Computed values

Within hybrid DFT (HSE06), V2IrRh in Cmmm (2 + 2 superlattice) is found to have a calculated band gap of 0.00 eV.
AuPt$_2$Sr$_4$Zn in P$\bar{6}$m2 was studied in hybrid DFT (HSE06), where its calculated band gap equals 0.00 eV.